Computed values

r2SCAN+rVV10//rev-vdW-DF2 gives the reaction Pt(CH3)2(CO)2* → Pt(CH3)(CO)2* + CH3* on Si-terminated PtSi(011) (axes b < a < c) precovered with 5.7 I per nm² (1.58 nm² of surface per periodic cell) (remark: the same calculation in rev-vdW-DF2 missed its lab check on clean surfaces' barriers; the surface itself rearranges; the layer rearranges into a higher form than its reference, and a lower one may exist; it binds differently on the clean surface) an energy of the transition state less that on the clean surface, both relative to the gas of 2.66 eV. r2SCAN+rVV10//rev-vdW-DF2 gives the reaction Mo(C6H6)2* → Mo(cyclo[CCHCHCHCHCH])(C6H6)* + H* on Si-terminated tetragonal MoSi2(112) precovered with 6.1 Cl per nm² (1.65 nm² of surface per periodic cell) (remark: the same calculation in rev-vdW-DF2 missed its lab check on clean surfaces' barriers; the surface itself rearranges; the layer rearranges into a higher form than its reference, and a lower one may exist; the search may have missed a lower arrangement of the layer; may include a further rebuilding of the surface; any barrier to entering the layer is left out; only an estimate, as no saddle converged) an energy of the transition state relative to the gas-phase reactant of -0.16 eV. HSE06 on r2SCAN geometries gives a Zn atom (with a share of the trapped electrons; neighbours O at 1.94, 2.04 and 2.08 Å; nearest metal Zn at 2.40 Å; 4.01 Å from the defect) at interstitial H (charge -1; as a hydroxyl; nearest metals Zn at 2.3 Å, Zn at 2.3 Å, Ga at 2.4 Å, Zn at 2.4 Å and Zn at 2.6 Å) in a-GaZnO (Ga:Zn = 1:5) (remark: such values missed their lab check; a learned potential made the glass; it may ionize in a larger cell; metals trap two of the electrons, and in HSE06 such forms are almost never as stable as charge +1) a quadrupole coupling C_Q of ⁶⁷Zn of -17.6 MHz and a field-gradient asymmetry η of 0.45. rev-vdW-DF2 gives the band of the rock of CH3 bonded to N (mixed with the umbrella of CH3 bonded to Si; the highest in wavenumber of 4 such; one mode per cell) at the reacting site before the step O-H* + O-SiMe2(NMe2)* → (O)2SiMe2* + HNMe2 (earlier: SiMe2(NMe2)2 binds at O-H and loses NMe2 as HNMe2) on OH-terminated amorphous InGaZnO4 (6.9 OH nm⁻²) (cell covering 1.2 square nanometres) (remark: such values missed their lab check in r2SCAN+rVV10; one small patch, and a learned potential made the glass) a harmonic wavenumber of 1230 cm-1. rev-vdW-DF2 gives C substituting for an inner N atom in freestanding single-layer MoSi2N4 a most stable charge with Fermi level in mid gap of -1 e. r2SCAN+rVV10 gives a surface O atom (bonded to 2 Hf, and to Mg of the adsorbate; level with the adsorbate-free surface's top heavy atom) beside intact adsorbed MgCp2 on HfO2(-111) (monoclinic, clean surface) (surface coverage 0.76 nm⁻²) (remark: partly dissociated, with a bond stretched by over 18%) a shortest bond length O-Hf of 2.05 Å, a longest bond length O-Hf of 2.07 Å and a bond length O-Mg (to the adsorbate) of 1.92 Å. HSE06 on r2SCAN geometries gives an O atom (bonded to 2 In and 1 Ga at 1.83 to 2.19 Å) in amorphous multicomponent oxide with In, Ga and Zn cations in a mole ratio of 4:1:1 (quenched structure 7, no defects) (remark: such values missed their lab check; a learned potential made the glass) a quadrupole coupling C_Q of ¹⁷O of 4.02 MHz. r2SCAN on HSE06 geometries predicts that a Se–Bi defect pair (Se(Si)–Bi(Si)) in diamond cubic Si (charge 0, spin 1/2, about C3v symmetry, nucleus: Se with 3 Si at 2.42 to 2.44 Å and 1 Bi at 3.16 Å, part of the defect, 2.42 Å from the atom with the most spin) (remark: probably depends on the cell's size) has a net spin on the atom (in its Voronoi cell) of 0.026 electrons.